DFT results

Q: What does r2SCAN+rVV10 give for lanthanum bismuth oxide (LaBiO3) in C2/c?
A: The shear modulus is 16 GPa and the Young's modulus (Y) is 44 GPa.